Calculated properties

At the BEEF-vdW level, Al1 Mn2 Pd9 (space group P-3m1, trigonal) shows a ΔE$_f$ of -0.4 eV/atom.